{"compound": "Tb₂Mg₃Ni₂", "space_group": "Cmmm", "method": "GGA-PBE", "remark": "4f moments left out", "net magnetic moment [μB/atom]": 0.00}
{"compound": "Ti3VCo2B4", "space_group": "Cmmm", "method": "r²SCAN", "volume [Å³/atom]": 10.2}
{"compound": "Ni₂Si₃P", "space_group": "Pn-3m", "method": "GGA-PBE", "formation energy [eV/atom]": -0.26}
{"compound": "CsSb2F7", "space_group": "C2/c", "method": "GGA-PBE", "density [g/cm³]": 4.14, "energy above competing phases [meV/atom]": -7, "cohesive energy [eV/atom]": 3.90}